* L10 TiAl: PBE elastic stiffness constant C33 170 GPa, elastic stiffness constant C44 112 GPa, elastic stiffness constant C66 41.4 GPa